We ran GGA-PBEsol on Au2Cu2SnBi (space group Cmcm) and found that its near-Fermi-level density of states (DOS, window half-width ≈ 0.4 eV) is 0.344 states/eV per atom.
We ran GGA-PBEsol on Mn3Pt4Ni (space group Cmmm, orthorhombic) (+3.6% strain applied along the [100] axis) and found that its near-Fermi-level density of states (DOS, window half-width ≈ 0.4 eV) is 0.886 states/eV per atom, its highest spin magnetic moment among all atomic sites is 3.507 Bohr magnetons and its σ (uniaxial, tension positive) is 7.174 GPa.
When CdNi2 (space group Pnma, orthorhombic) is calculated with HSE12s (remark: doubtful: the cell isn't fully relaxed), the near-Fermi-level density of states (DOS, window half-width ≈ 0.4 eV) is 0.238 states/eV per atom, the spin polarization near the Fermi level is -7.14 % and the highest spin magnetic moment among all atomic sites is 1.030 Bohr magnetons.
We ran HSE on AlAs (space group I4/mmm, tetragonal) and found that its near-Fermi-level density of states (DOS, window half-width ≈ 0.4 eV) is 0.272 states/eV per atom.